Crystal & System & Theory & ¹⁴N isotropic hyperfine coupling constant [MHz] & Dipolar hyperfine coupling T of ¹⁴N (A∥ = A$_{iso}$ + 2T) [MHz] & ¹⁴N nuclear quadrupole coupling constant [MHz] & N↑ − N↓ in the atom's Voronoi cell [electrons] \\
\hline
w-AlN & pair made of a N interstitial and Y replacing Al, charge +1, spin 1, about C1 symmetry, nucleus: N with 4 Al at 1.85 to 1.91 Å, 3.61 Å from the atom with the most spin & PBEsol on HSE06 geometries & 3.02 & 1.07 & -0.39 & 0.043 \\